{"compound": "GaInPSb", "space_group": "P2221", "system": "+2% biaxial strain parallel to (001)", "method": "DFT (PBEsol)", "energy relative to the unstrained structure [meV per atom]": 5.388, "⟨σ∥⟩ (tension positive) [GPa]": 1.613}
{"compound": "Ni4PdPtRu2", "space_group": "Pmm2", "system": "-1% biaxial strain parallel to (010)", "method": "PET-OMAD-S (machine-learned potential)", "energy relative to the unstrained structure [meV per atom]": 2.605, "⟨σ∥⟩ (tension positive) [GPa]": -3.428}
{"compound": "FeSi2", "space_group": "Fm-3m", "system": "+1% biaxial strain in the (111) plane", "method": "MACE-MPA-0 (machine-learned potential)", "energy relative to the unstrained structure [meV per atom]": 1.676, "⟨σ∥⟩ (tension positive) [GPa]": 2.070}
{"compound": "SnAl2ZnN4", "space_group": "Pm", "system": "-1% biaxial strain parallel to (001)", "method": "r2SCAN meta-GGA", "energy relative to the unstrained structure [meV per atom]": 2.846, "⟨σ∥⟩ (tension positive) [GPa]": -3.693}
{"compound": "Cr2B3", "space_group": "Cmcm", "system": "applied [100]–[001] shear of +1.2%", "method": "PET-OMat-S (machine-learned potential)", "energy relative to the unstrained structure [meV per atom]": 0.713, "shear component of the stress tensor [GPa]": 2.419}
{"compound": "ordered Zr0.75Ti0.25O2", "space_group": "P-43m", "system": "-2.4% biaxial strain parallel to (001)", "method": "rigid-ion Morse (force field)", "energy relative to the unstrained structure [meV per atom]": 24.76, "⟨σ∥⟩ (tension positive) [GPa]": -15.63}
{"compound": "GaIn4Sb2As3", "space_group": "Cm", "system": "+1% (100) biaxial strain, out-of-plane dimension fixed", "method": "r2SCAN meta-GGA", "energy relative to the unstrained structure [meV per atom]": 2.237, "⟨σ∥⟩ (tension positive) [GPa]": 1.218}
{"compound": "TlK2PO4", "space_group": "Imm2", "system": "-1.5% biaxial strain parallel to (001)", "method": "r2SCAN meta-GGA", "energy relative to the unstrained structure [meV per atom]": 2.506, "⟨σ∥⟩ (tension positive) [GPa]": -1.321}
{"compound": "Fe3CoPt4Ni4", "space_group": "Pmm2", "system": "+5.4% shear strain between [001] and [100]", "method": "EAM (force field)", "energy relative to the unstrained structure [meV per atom]": 10.27, "shear component of the stress tensor [GPa]": 5.112}
{"compound": "SiGeS4", "space_group": "I-4", "system": "-3% biaxial strain in the (100) plane", "method": "DFT (PBEsol)", "energy relative to the unstrained structure [meV per atom]": 10.24, "⟨σ∥⟩ (tension positive) [GPa]": -2.300}
{"compound": "Pb6CdSnSe8", "space_group": "P2/m", "system": "-1.5% uniaxial strain along [100], other dimensions held", "method": "PET-OMAD-S (machine-learned potential)", "energy relative to the unstrained structure [meV per atom]": 1.533, "axial stress under uniaxial loading (tensile positive) [GPa]": -1.211}
{"compound": "NaSbS2 (sodium antimony disulfide)", "space_group": "C2/m", "system": "+3% biaxial strain parallel to (001)", "method": "PET-OMAD-S (machine-learned potential)", "energy relative to the unstrained structure [meV per atom]": 10.62, "⟨σ∥⟩ (tension positive) [GPa]": 2.375}
{"compound": "Zn3CuS4", "space_group": "P-43m", "system": "+1% uniaxial strain along [111]", "method": "SevenNet-0 (machine-learned potential)", "energy relative to the unstrained structure [meV per atom]": 0.597, "axial stress under uniaxial loading (tensile positive) [GPa]": 0.975}
{"compound": "In3Ga4AlAs8", "space_group": "Pm", "system": "+2% biaxial strain in the (010) plane", "method": "DFT (PBEsol)", "energy relative to the unstrained structure [meV per atom]": 7.591, "⟨σ∥⟩ (tension positive) [GPa]": 2.481}
{"compound": "AgBC4N4 (silver tetracyanoborate)", "space_group": "P-43m", "system": "+1.6% [001] uniaxial strain", "method": "r2SCAN meta-GGA", "energy relative to the unstrained structure [meV per atom]": -0.120, "axial stress under uniaxial loading (tensile positive) [GPa]": 0.088}
{"compound": "Pd3Ag2", "space_group": "P4/mmm", "system": "+1% biaxial strain in the (001) plane", "method": "EAM (force field)", "energy relative to the unstrained structure [meV per atom]": 1.089, "⟨σ∥⟩ (tension positive) [GPa]": 1.079}
{"compound": "MgLi2Br4", "space_group": "Cmmm", "system": "-0.8% [010] uniaxial strain", "method": "DFT (PBEsol)", "energy relative to the unstrained structure [meV per atom]": 0.173, "axial stress under uniaxial loading (tensile positive) [GPa]": -0.268}
{"compound": "VCrB2", "space_group": "Amm2", "system": "+2.25% biaxial strain in the (001) plane, other dimensions held", "method": "PET-OMAD-S (machine-learned potential)", "energy relative to the unstrained structure [meV per atom]": 16.57, "⟨σ∥⟩ (tension positive) [GPa]": 13.17}
{"compound": "Hg2Cd2STe3", "space_group": "P3m1", "system": "-1% biaxial strain parallel to (0001)", "method": "r²SCAN+D4+SOC", "energy relative to the unstrained structure [meV per atom]": 1.524, "⟨σ∥⟩ (tension positive) [GPa]": -0.763}
{"compound": "IrY6O12", "space_group": "R-3", "system": "+1.5% [0001] uniaxial strain", "method": "MACE-MPA-0 (machine-learned potential)", "energy relative to the unstrained structure [meV per atom]": 1.714, "axial stress under uniaxial loading (tensile positive) [GPa]": 2.599}
{"compound": "Ge2SnTe4", "space_group": "C2/m", "system": "-2.4% (001) biaxial strain, out-of-plane dimension fixed", "method": "r2SCAN meta-GGA", "remark": "doubtful", "energy relative to the unstrained structure [meV per atom]": 10.43}
{"compound": "C8H6S2", "space_group": "P21/c", "system": "-0.75% [001] uniaxial strain", "method": "r²SCAN+D3(BJ)", "energy relative to the unstrained structure [meV per atom]": 0.005, "axial stress under uniaxial loading (tensile positive) [GPa]": -0.015}
{"compound": "4H-zinc sulphide", "system": "-3% uniaxial deformation along [1-100], cell otherwise fixed", "method": "r2SCAN meta-GGA", "energy relative to the unstrained structure [meV per atom]": 7.598, "axial stress under uniaxial loading (tensile positive) [GPa]": -4.038}
{"compound": "Ir10TiTa", "space_group": "Pmmm", "system": "-2% biaxial strain parallel to (001)", "method": "r2SCAN meta-GGA", "remark": "doubtful", "energy relative to the unstrained structure [meV per atom]": 22.85}
{"compound": "ScBN2", "space_group": "C2/m", "system": "+1% uniaxial strain along [100]", "method": "r2SCAN meta-GGA", "energy relative to the unstrained structure [meV per atom]": 1.014, "axial stress under uniaxial loading (tensile positive) [GPa]": 3.563}
{"compound": "NiAs-type ScTe", "space_group": "P63/mmc", "system": "-1.5% biaxial strain in the (10-10) plane", "method": "SevenNet-0 (machine-learned potential)", "energy relative to the unstrained structure [meV per atom]": 2.846, "⟨σ∥⟩ (tension positive) [GPa]": -1.187}
{"compound": "BaMg2Si2O7", "space_group": "C2/c", "system": "+2% uniaxial strain along [100], other dimensions held", "method": "PET-OMAD-S (machine-learned potential)", "energy relative to the unstrained structure [meV per atom]": 1.357, "axial stress under uniaxial loading (tensile positive) [GPa]": 1.561}
{"compound": "Ca3RhCu", "space_group": "P21/m", "system": "-1.6% biaxial strain in the (100) plane", "method": "DFT (PBEsol)", "energy relative to the unstrained structure [meV per atom]": 3.150, "⟨σ∥⟩ (tension positive) [GPa]": -1.216}
{"compound": "InAg4Sc5", "space_group": "P4/mmm", "system": "+2.25% (001) biaxial strain, out-of-plane dimension fixed", "method": "SevenNet-l3i5 (machine-learned potential)", "energy relative to the unstrained structure [meV per atom]": 8.672, "⟨σ∥⟩ (tension positive) [GPa]": 2.836}
{"compound": "KAuPSe3", "space_group": "C2/m", "system": "+2.4% uniaxial strain along [100], other dimensions held", "method": "DFT (PBEsol)", "energy relative to the unstrained structure [meV per atom]": 1.206, "axial stress under uniaxial loading (tensile positive) [GPa]": 0.665}
{"compound": "In6S7 (hexaindium heptasulfide)", "space_group": "P21/m", "system": "-0.75% biaxial strain parallel to (001)", "method": "r2SCAN meta-GGA", "energy relative to the unstrained structure [meV per atom]": 0.771, "⟨σ∥⟩ (tension positive) [GPa]": -0.655}
{"compound": "Sn3CoBa", "space_group": "I4mm", "system": "applied [110]–[001] shear of +1.2%", "method": "SevenNet-l3i5 (machine-learned potential)", "energy relative to the unstrained structure [meV per atom]": 0.159, "shear component of the stress tensor [GPa]": 0.162}